Simulation summary

[r2SCAN+rVV10] Rb₃CuCl₄ in #31: mean Bader charge (Rb) = 0.86 e, mean Bader charge (Cu) = 0.57 e, mean Bader charge (Cl) = -0.78 e
[r2SCAN meta-GGA] CuAl in #198: mean Bader charge (Cu) = -1.42 e, mean Bader charge (Al) = 1.42 e
[r2SCAN meta-GGA] BiZnVO₅ in #14: mean Bader charge (Bi) = 1.98 e, mean Bader charge (Zn) = 1.43 e, mean Bader charge (V) = 2.25 e, mean Bader charge (O) = -1.13 e
[r2SCAN meta-GGA] ScZrPdCu in #216: mean Bader charge (Sc) = 1.57 e, mean Bader charge (Zr) = 1.46 e, mean Bader charge (Pd) = -1.86 e, mean Bader charge (Cu) = -1.17 e
[r2SCAN+rVV10] Cs₃GeSe₃ in #12: mean Bader charge (Cs) = 0.78 e, mean Bader charge (Ge) = 0.78 e, mean Bader charge (Se) = -1.04 e
[r2SCAN meta-GGA] TiPd₅Al₂ in #139: mean Bader charge (Ti) = 1.56 e, mean Bader charge (Pd) = -1.06 e, mean Bader charge (Al) = 1.88 e
[r2SCAN meta-GGA] HfTaN in P3m1: mean Bader charge (Hf) = 1.49 e, mean Bader charge (Ta) = 0.40 e, mean Bader charge (N) = -1.89 e
[r2SCAN meta-GGA] NiPd₂As₄ in #12: mean Bader charge (Ni) = 0.10 e, mean Bader charge (Pd) = -0.09 e, mean Bader charge (As) = 0.02 e
[r2SCAN meta-GGA] CoPt3 in Imm2: mean Bader charge (Co) = 0.68 e, mean Bader charge (Pt) = -0.23 e
[r2SCAN+U] NiCrSbO₆ in #102: mean Bader charge (Ni) = 1.44 e, mean Bader charge (Cr) = 2.21 e, mean Bader charge (Sb) = 3.09 e, mean Bader charge (O) = -1.12 e
[r2SCAN meta-GGA] Sr6Ga5 in Immm: mean Bader charge (Sr) = 1.25 e, mean Bader charge (Ga) = -1.50 e
[r2SCAN+U+rVV10] Na₂Fe₂Cl₇ in #4: mean Bader charge (Na) = 0.89 e, mean Bader charge (Fe) = 1.49 e, mean Bader charge (Cl) = -0.68 e
[r2SCAN meta-GGA] Y3Mg2Ru in Cmmm: mean Bader charge (Y) = 1.25 e, mean Bader charge (Mg) = -0.30 e, mean Bader charge (Ru) = -3.14 e
[r2SCAN meta-GGA] Rb4KReO6 in C2/m: mean Bader charge (Rb) = 0.84 e, mean Bader charge (K) = 0.84 e, mean Bader charge (Re) = 3.07 e, mean Bader charge (O) = -1.21 e
[r2SCAN meta-GGA] MgMnN₂ in #166: mean Bader charge (Mg) = 1.72 e, mean Bader charge (Mn) = 1.68 e, mean Bader charge (N) = -1.70 e
[r2SCAN+rVV10] K₂AgNbTe₄ in #70: mean Bader charge (K) = 0.83 e, mean Bader charge (Ag) = 0.04 e, mean Bader charge (Nb) = 1.30 e, mean Bader charge (Te) = -0.75 e